First-principles data

crystal  space group  method  result
monoclinic PdInTe$_4$  C2/m  r2SCAN+rVV10  In-site V$_{zz}$ 5.21 ×10²¹ V/m²; asymmetry parameter of the electric field gradient at In 0.16; magnitude of the In quadrupole coupling constant 97.3 MHz; highest In NQR frequency 16.2 MHz
tetragonal CaRhZnSi$_2$  I$\bar{4}$m2  DFT-r2SCAN  Ca-site V$_{zz}$ 0.01 ×10²¹ V/m²; Rh-site V$_{zz}$ -2.36 ×10²¹ V/m²; asymmetry parameter of the electric field gradient at Rh 0.00; Zn-site V$_{zz}$ 0.34 ×10²¹ V/m²; asymmetry parameter of the electric field gradient at Zn 0.00; magnitude of the Zn quadrupole coupling constant 0.995 MHz
orthorhombic Ba$_5$Au$_2$Ga$_2$  Cmce  DFT-r2SCAN  Ga-site V$_{zz}$ -6.94 ×10²¹ V/m²; asymmetry parameter of the electric field gradient at Ga 0.93; magnitude of the Ga quadrupole coupling constant 28.7 MHz; highest Ga NQR frequency 16.3 MHz
Ca3Cu2Ge4  C2/m  DFT-r2SCAN  Cu-site V$_{zz}$ 1.50 ×10²¹ V/m²; asymmetry parameter of the electric field gradient at Cu 0.24; magnitude of the Cu quadrupole coupling constant 7.97 MHz; highest Cu NQR frequency 4.02 MHz